| formula | space group | system | theory | remark | result |
|---|---|---|---|---|---|
| SrCa2Pd2 | P4/mbm | (100) surface, 15.8 Å film | WC | - | density of states N(E) averaged over approximately EF ± 0.2 eV 0.336 states/eV per atom |
| (010)-oriented Cd3SSe2 surface | Cc, #9 | 19.1 Å film | DFT-PBEsol | - | ionization energy 5.7 eV |
| silver telluride Ag3Te2 | P-421m, #113 | (001) surface, 5.1 Å film | DFT-HSE06 | - | calculated band-gap energy 0.0 eV |
| In4NP2As | Pm, #6 | neutral In vacancy (V_In) (site 1 of 4), 32-atom cell, from the pure elements | r²SCAN+D3(BJ)-ATM+SOC | doubtful: it includes the strain energy of another functional's geometry | E_f 3.5 eV |
| AlGa2P2Sb | Cm, #8 | - | TASK | - | effective mass of electrons 0.26 m₀ |
| Ca-Mg-Ag compound CaMg4Ag2 | P42/mnm, #136 | (001) surface, 6.8 Å film | DFT-PBEsol | doubtful | density of states N(E) averaged over approximately EF ± 0.2 eV 0.552 states/eV per atom |
| Ag-Cu compound Ag2Cu7 | P-31m, #162 | - | EAM (force field) | - | Voigt–Reuss–Hill shear modulus 18.02 GPa; Hill-averaged Young's modulus 51.26 GPa; stiffness matrix element C11 147.3 GPa; stiffness matrix element C12 94.36 GPa; stiffness matrix element C13 85.24 GPa; stiffness matrix element C33 170.7 GPa |
| Ru-Co-Cu-Al compound RuCoCu2Al4 | P4mm, #99 | - | DFT-r2SCAN | - | a 2.964 angstrom; c-axis lattice parameter 11.54 angstrom |